Calculated properties

r2SCAN+U predicts that trigonal As4HgMnO12 [No. 162] has a magnetic moment of 0.00 μB/atom.
HSE gives tetragonal AgBeCuGeS4 [No. 82] a complexity factor of the holes in HSE06 of 1.5, a hole mass in HSE06, in the lightest direction of 1.03 mₑ, a hole mass in HSE06, in the heaviest direction of 1.38 mₑ, a least vertical distance from the holes' band to the next, near its edge, in HSE06 of 0.12 eV, an assured complexity factor of the holes in HSE06 of 1.5 and an assured density-of-states mass of the holes in HSE06 of 1.62 mₑ.
r2SCAN+rVV10 predicts that monoclinic C4LaTh3 [No. 8] (remark: with spin-orbit coupling) has an energy above competing phases of 75 meV/atom.
r²SCAN gives the (061) surface plane of orthorhombic BCuIr2 [No. 63] a surface energy of 2.24 J/m2.
r²SCAN gives orthorhombic As3K2 [No. 70] a volume of 31.9 Å³/atom.
r²SCAN gives the (100) surface plane of monoclinic F5K2OSb [No. 11] a surface energy of 0.23 J/m2.
r2SCAN+rVV10, against HSE06's band edges gives Sb_Te in orthorhombic LiNaTe [No. 62] a defect's donor level, below the conduction-band bottom of 2.92 eV, a dopant acceptor level above the valence-band top of 1.07 eV and a defect's deepest level, from the nearer band edge of 1.07 eV.
HSE predicts that tetragonal BiMgO6Sb [No. 113] has a calculated band gap of 1.64 eV.
vdW-DF-cx gives tetragonal Nb2Se [No. 129] a density of 7.93 g/cm³, an energy above competing phases of 14 meV/atom and a states at Fermi level of 0.64 per eV per atom.
HSE gives orthorhombic As2GaNa3Sr2Te2 [No. 72] a calculated band gap of 1.80 eV.
r²SCAN predicts that the (114) surface plane of tetragonal Pt2Sc [No. 141] has a work function of 4.25 eV.
r2SCAN+rVV10 predicts that the (10-18) surface plane of trigonal Ca7Cd4Sb4Te5 [No. 164] has a surface energy of 0.67 J/m2.
a learned potential, on slabs that it relaxed and DFT didn't predicts that NaNi3O6 [C2/m] has a mean surface energy of the equilibrium shape, from slabs that a learned potential relaxed and DFT didn't of 0.85 J/m², a share of the equilibrium shape on its main form of face, from slabs that a learned potential relaxed and DFT didn't of 38 %, a flatness of the equilibrium shape, from slabs that a learned potential relaxed and DFT didn't of 1.91, an elongation of the equilibrium shape, from slabs that a learned potential relaxed and DFT didn't of 1.02 and a sphericity of the equilibrium shape, from slabs that a learned potential relaxed and DFT didn't of 0.83.
HSE gives orthorhombic Bi2O7Ti2 [No. 19] a calculated least direct gap of 3.72 eV. When Bi2O7Ti2 (Fd-3m) is measured, the band gap is 3.0 eV.
HSE gives tetragonal CuLiTe2Zn [No. 115] a calculated band gap of 1.70 eV.
optB86b-vdW gives monoclinic BiSbTe3 [No. 10] a formation energy of -0.17 eV/atom.
r²SCAN gives orthorhombic As4CdMg [No. 22] a volume of 24.8 Å³/atom.
the study of doping limits (r2SCAN, against HSE06's band edges) gives cubic KO3Ta [No. 221] a p-type doping limit above the valence-band top of 0.91 eV and a n-type doping limit below the conduction-band bottom of -1.27 eV.
r²SCAN gives orthorhombic Gd2HfO5 [No. 62] (remark: the magnetic order is undecided) a largest atomic moment of 6.88 μB, a magnetisation of 0.00 T and a lead of parallel spins over the best other order of -2 meV per magnetic atom.
r²SCAN predicts that Ti3Ta18Nb3Hg5Cd [Cm] has a largest atomic moment of 0.86 μB, a magnetisation of 0.00 T, a size of the spin polarisation at Fermi level of 0.00 % and a lead of parallel spins over the best other order of -7 meV per magnetic atom.
r²SCAN predicts that monoclinic Hf3OZr [No. 8] has a bulk modulus of 139 GPa.
r²SCAN predicts that trigonal As2CdSi20 [No. 164] has a calculated band gap of 0.29 eV.
HSE predicts that orthorhombic AlC3Y3 [No. 62] has a calculated band gap of 0.53 eV.
rev-vdW-DF2 predicts that orthorhombic InRu2Y3 [No. 63] has a density of 7.55 g/cm³, an energy above competing phases of 72 meV/atom and a states at Fermi level of 0.59 per eV per atom.
HSE gives TaNbO5 [Cc] a calculated least direct gap of 4.54 eV.
r2SCAN+U gives triclinic Li3MoNaO5 [No. 2] a bulk modulus of 58 GPa.
r²SCAN gives tetragonal HgLi2O4Si [No. 121] a bulk modulus of 89 GPa.
r²SCAN predicts that the (131) surface plane of orthorhombic B3TaTi [No. 63] has a surface energy of 3.23 J/m2.
r²SCAN gives monoclinic Ca2Ge4Ti3 [No. 14] a magnetic moment of 0.23 μB/atom.
r2SCAN+rVV10 gives the (0001) surface of Na2Sc4S5 [P-3m1] a surface energy of 0.39 J/m2.
r²SCAN predicts that the (211) surface plane of cubic Ba8BiO24W3Zn4 [No. 221] (remark: perhaps lowered by a distortion) has a surface energy of 1.02 J/m2.
r2SCAN+rVV10 gives trigonal HoLi2Te4Y [No. 156] (remark: 4f moments left out) a magnetic moment of 0.00 μB/atom.